Calculated properties

W2ReO9 in No. 164, (0001) biaxial strain, ε = +0.8% by PBEsol → lattice parameter along the a axis 5.410 Å, cell parameter along the c axis 6.506 Å, density ρ 7.028 g cm⁻³, mean nearest-neighbor separation 1.890 Å, distance from oxygen to the closest atom in its first coordination shell 1.883 Å, d_max from O to its first coordination shell 1.922 Å
AuAgSn8 in C222, +0.75% biaxial strain in the (001) plane by PBEsol → lattice parameter along the a axis 6.554 Å, lattice constant b 11.77 Å, cell parameter along the c axis 6.501 Å, density ρ 8.306 g cm⁻³, mean nearest-neighbor separation 2.862 Å, distance from silver to the closest atom in its first coordination shell 2.866 Å